According to r2SCAN, a neutral Pt vacancy in Rb2PtH4 (P42/mnm) (56-atom cell, from the pure elements) has a formation energy of 3.12 eV.
According to LDA, a neutral Nb vacancy (V_{Nb}) in Ta3NbC2N2 (P3m1, no. 156) (32-atom cell, from the pure elements) (remark: doubtful: it includes the strain energy of another functional's geometry) has a formation energy of 3.86 eV.
At the r2SCAN level, a neutral P vacancy (V_{P}) (site 3 of 4) in In2PAs (P3m1, no. 156) (48-atom cell, from the pure elements) shows a formation energy of 2.91 eV.
At the HSE06 level, neutral interstitial In (In_{i}) in gold indium bismuth antimonide Au4In4Bi3Sb (Cm, no. 8) (36-atom cell, from the pure elements) (remark: doubtful: it includes the strain energy of another functional's geometry) shows a formation energy of 1.53 eV.
According to HSE06, a neutral S vacancy (V_{S}) (site 6 of 8) in beryllium cadmium zinc sulfide BeCdZn2S4 (Cm, no. 8) (32-atom cell, from the pure elements) (remark: doubtful: it includes the strain energy of another functional's geometry) has a formation energy of 3.28 eV.
At the r2SCAN level, a neutral Se vacancy (V_{Se}) (next to 1 Pt and 2 Sn) in a sheet of SnPtS2Se2 (36-atom cell, from the pure elements) shows a formation energy of 1.35 eV.
At the r²SCAN+rVV10 level, neutral antisite vanadium on the Ti sublattice in titanium vanadium nitride TiV2N (P4/nmm, no. 129) (32-atom cell, from the pure elements) shows a formation energy of 1.20 eV.
According to HSE06, a neutral Zn vacancy (V_{Zn}) in manganese zinc tin selenide MnZnSnSe4 (Imma, no. 74) (28-atom cell, from the pure elements) (remark: doubtful: it includes the strain energy of another functional's geometry) has a formation energy of 2.07 eV.
According to rVV10, a neutral I vacancy (V_{I}) (site 3 of 4) in molybdenum(III) iodide (Pmmn, no. 59) (32-atom cell, Mo-rich) has a formation energy of 1.98 eV.
At the r2SCAN level, neutral antisite Ni on the Ge sublattice (Ni_{Ge}) in strontium nickel tin germanide SrNiSn2Ge (I4mm, no. 107) (25-atom cell, from the pure elements) shows a formation energy of 0.98 eV.
At the r2SCAN level, a neutral Y vacancy in YAuO2 (P63/mmc) (32-atom cell, from the pure elements) shows a formation energy of 12.77 eV.
At the r2SCAN level, neutral antisite Mo on the Ga sublattice (Mo_{Ga}) (10-fold site) in intermetallic Sc2MoGa5 (I4mm, no. 107) (32-atom cell, from the pure elements) shows a formation energy of 0.76 eV.
According to SOGGA, neutral antisite Ag on the Ga sublattice (Ag_{Ga}) (next to 2 Ag and 10 Ga) in intermetallic AgGa7 (Fm-3m, no. 225) (32-atom cell, Ga-rich) (remark: doubtful: it includes the strain energy of another functional's geometry) has a formation energy of -0.11 eV.
At the SevenNet-l3i5 (machine-learned potential) level, a neutral Si vacancy in TiFeSi (Pnma) (24-atom cell, from the pure elements) shows a formation energy of 3.47 eV.
According to r2SCAN, neutral antisite Pd on the Mg sublattice (Pd_{Mg}) in intermetallic MgPd2Cu (P4/mmm, no. 123) (32-atom cell, from the pure elements) has a formation energy of 1.60 eV.
According to HSE06, a neutral Se vacancy (V_{Se}) in copper aluminum selenide CuAl2Se4 (P-42m, no. 111) (28-atom cell, from the pure elements) (remark: doubtful: it includes the strain energy of another functional's geometry) has a formation energy of 0.92 eV.